First-principles data

According to DFT (r2SCAN), an O atom (bonded to 1 In, 2 Ga and 1 Zn; 2.96 Å from the defect) at interstitial H (charge -1; as H on metal; nearest metals Zn at 1.7 Å, In at 2.0 Å, Zn at 2.1 Å, Ga at 2.7 Å and Ga at 3.4 Å) in amorphous phase of InGaZnO4 (270 K/ps quench) (remark: such values missed their lab check; a learned potential made the glass; usually not the lowest form at this charge) has a ¹⁷O NMR quadrupolar coupling parameter C_Q of -3.29 MHz and a quadrupole asymmetry parameter η of 0.69.